With PBE, we obtain for B1 LaAs a heat of formation of -1.6 eV per atom. When it is measured, the formation enthalpy is -73 kcal/mol (NaCl structure).